DFT results

Within ωB97M-V//r2SCAN+rVV10, the reaction O-H* + HfCpCl3 → O-HfCl3* + CpH (HfCpCl3 = trichloro(cyclopentadienyl)hafnium) on amorphous SiO₂ with 4.1×10¹⁴ OH/cm² (slab cell with a surface area of 1.45 nm²) (remark: not checked against measurements; includes a surface proton's move; one patch of a glass that a learned potential made; the reference surface relaxed to a lower form; the slab has a lower form) is found to have a ΔE_rxn (separated reactants → adsorbed products) of -1.23 eV, an overall energy change of reaction from isolated reactants to isolated products of -0.45 eV and an E_des of the gaseous product of 0.78 eV.

an O vacancy near the interface of Al2O3 on 4H-SiC(0001) (5.3 Å into the amorphous Al2O3 from interface 2, the C face, (000-1), of 4H-SiC against Al2O3, at a site bonded to 3 Al, Fermi level at the VBM of 4H-SiC, against O2 molecules) was studied in HISS (remark: one site in one model; not converged with the cell's size; not checked against measurements), where its formation energy of the defect with charge q = 0 equals 6.95 eV.